Computed values

Ba₂Mg₃AgSn₄ (#115) was studied in DFT (r2SCAN), where its CIELAB lightness equals 73, its CIELAB a* (+ red, − green) equals -2, its b* equals -8 and its C* equals 8.
Tb₂Ni₅C₃ (#127) was studied in DFT (r2SCAN), where its ΔEf equals -0.38 eV/atom.
Within DFT (r2SCAN), TiGeO4 (P21/c) is found to have a n(O 2p) per atom summed over filled states of 4.9 and a VBM-referenced center of mass of the occupied O 2p partial DOS of -3.07 eV.
Within DFT (r2SCAN), CsVO₂(SO₄) (#57) is found to have an effective electron mass in the c direction of 1.5 m_e.
Within DFT (r2SCAN), TaCo3Zn2 (Cmmm) (remark: metallic, and in good metals electrons carry most of the heat) is found to have a bulk-to-shear modulus ratio of 1.79, a speed of sound (longitudinal) of 5.21 km/s, a transverse speed of sound of 2.95 km/s, an average speed of sound of 3.28 km/s, a Debye characteristic temperature of 420 K and a minimum phonon thermal conductivity of 1.1 W/(m·K).
Within DFT (r2SCAN), Sc₂Pd₃In (#164) is found to have a minimum Sc–Pd interatomic distance of 2.79 angstrom and a minimum Pd–In interatomic distance of 2.80 angstrom.
Y₈NiSe₄S₃ (#166) was studied in DFT (r2SCAN), where its (ρλ)_max (worst transport axis) equals 39.1 ×10⁻¹⁶ Ω m².
Within r2SCAN+rVV10, CsNa₂YCl₆ (#146) is found to have a calculated direct gap Eg^dir of 5.72 eV.
Within DFT (r2SCAN), Y₂NiAuAl₆ (#99) is found to have a minimum Ni–Al interatomic distance of 2.29 angstrom, a minimum Au–Al interatomic distance of 2.45 angstrom and a minimum Y–Al interatomic distance of 3.08 angstrom.
Within DFT (r2SCAN), ScPtAl₄ (#63) is found to have a minimum Pt–Al interatomic distance of 2.45 angstrom, a shortest Al–Al distance of 2.70 angstrom and a minimum Sc–Al interatomic distance of 2.84 angstrom.
Within r2SCAN+U+rVV10, SrAgFe₂Cl₈ (#12) is found to have a ΔEf of -1.39 eV/atom.
Co₃RhAl₄ (#123) was studied in DFT (r2SCAN), where its log-log slope of magnetic moment versus volume equals 2.93 and its bulk modulus B equals 191 GPa.